[r2SCAN] orthorhombic La6Au5Ge (Immm): width of the energy range where the principal components of Re ε differ in sign = 0.00 eV, mean interband ε″ (800–2500 nm) = 41